We ran r²SCAN+rVV10 on C10H10K2O8S2 (P21/c, monoclinic) and found that its elastic constant (C11) is 54.0 GPa, its elastic constant (C12) is 22.5 GPa, its elastic constant (C13) is 22.2 GPa, its elastic constant (C22) is 29.0 GPa, its elastic constant (C23) is 16.4 GPa and its elastic constant (C33) is 19.9 GPa.
We ran r2SCAN on VP4 (C2/c, monoclinic) and found that its mean Bader charge (V) is 1.18 e and its mean Bader charge (P) is -0.30 e.
We ran r²SCAN+U shifted to the HSE06 gap on SrFeIrO5 (P-1, triclinic) and found that its refractive index at long wavelengths is 2.68, its electronic permittivity is 7.17, its refractive index at 589 nm is 2.99, its birefringence at long wavelengths is 0.425, its birefringence at 589 nm is 0.436 and its onset of direct absorption at 1 per μm is 1.52 eV.
We ran r²SCAN+rVV10 on K2AgYBr6 (P21/c) and found that its electron mass (at 14° from the normal to the ab plane) is 0.80 m_e, its electron mass (along b) is 0.86 m_e and its electron mass (at 14° from a) is 0.89 m_e.
We ran r2SCAN on AgSb2F11 (I4/mcm) and found that its electron effective mass is 0.60 electron masses.
When V3Mn8Ga (P3m1, trigonal) is calculated with r2SCAN, the resistivity times mean free path along worst axis is 51.5 ×10⁻¹⁶ Ω m² and the spin polarisation of current is 54 %.
When Ca2CuP (P21/m, monoclinic) is calculated with r2SCAN, the energy above hull is 106 meV/atom, the cohesive energy is 3.64 eV/atom and the density is 3.27 g/cm³.
We ran r²SCAN+U+rVV10 on Fe(BF4)2 (C2/m, monoclinic) and found that its mean Bader basin volume (Fe) is 10.6 Å³, its mean Bader basin volume (B) is 1.0 Å³ and its mean Bader basin volume (F) is 13.9 Å³.